{"compound": "amorphous InGaZnO4 (cooled at 3 K/ps)", "system": "In atom (bonded to 6 O; 2.84 Å from the defect) at interstitial H (charge -1; as H on metal; nearest metals In at 1.8 Å, Ga at 2.1 Å, Ga at 2.6 Å, Ga at 2.8 Å and Ga at 2.8 Å)", "method": "LAK on r2SCAN geometries", "remark": "such values missed their lab check, which had only other elements; a learned potential made the glass; usually not the lowest form at this charge; includes a lasting rearrangement of the glass", "¹¹⁵In quadrupolar coupling constant C_Q [MHz]": 209}